DFT results

According to DFT (LDA), PbZrO₃ [P4mm] (biaxially strained by -2.25% in the (001) plane, cell otherwise fixed) has an energy difference ΔE with respect to the unstrained lattice of 16.00 meV per atom and an average of the two in-plane principal stresses (tension taken as positive) of -8.475 GPa. At the GW (G0W0@PBEsol) level, Sc₂AlN₃ [I4/mmm] (under uniaxial strain of +3% in the [110] direction) shows a calculated E_g of 1.39 eV. According to PBE0@PBE, a sheet of GeP (+1% biaxial strain in its plane) has a VBM depth below vacuum of 6.36 eV. At the DFT (PBEsol) level, TaW [Cmmm] (under uniaxial strain of -3% in the [100] direction) shows an a of 3.110 Å, a lattice parameter b of 4.612 Å, a c-axis length of 4.564 Å, a theoretical density of 18.51 g/cm3, a mean distance to the closest neighbouring atom of 2.761 Å and a shortest W–X distance (X in the first shell) of 2.761 Å.